Calculated properties

NiCuZn in I4mm, no. 107 / r²SCAN / ρ(300 K) for 8 nm × 8 nm wire from r2SCAN: 15.1 uOhm cm
CaOsAsF in P4/nmm, no. 129 / r²SCAN / ρ(300 K) for 8 nm × 8 nm wire from r2SCAN: 39.6 uOhm cm